DFT results

transition-state theory on HSE06-D3(BJ)//r2SCAN+rVV10 predicts that the reaction O-H* + Hf(NMe2)4 → O-Hf(NMe2)3* + HNMe2 (Hf(NMe2)4 = tetrakis(dimethylamido)hafnium) at a full inhibitor layer of 1,2,4-triazole (bound by triazole + OH* → C2H2N3* + H2O; 3.4 per nm²) on a-SiO$_{2}$ (4.1 OH/nm²) (1.45 nm² supercell, gas pressure 10 Pa) (remark: not checked against measurements; a higher saddle may lie on the way; an unconfirmed saddle; one patch of a glass that a learned potential made; other bonds change too; the slab has a lower form; with estimated vibrations) has a log10 of the net rate per site in s⁻¹, ignoring competing reactions (150 °C) of -6.4, a log10 of the net rate per site in s⁻¹, ignoring competing reactions (250 °C) of -6.2 and a log10 of the net rate per site in s⁻¹, ignoring competing reactions (350 °C) of -5.9.